First-principles data

With rVV10, we obtain for Ga4Te3Se (space group Pm) (+1.5% shear strain between [100] and [010]) a lowest zone-centre optic mode frequency (negative when imaginary) of 45.21 cm-1. With DFT-HSE06, we obtain for TaNbW4Mo2 (space group P-4m2) a D(E) averaged from about 0.2 eV below to about 0.2 eV above E_F of 0.314 states/eV per atom.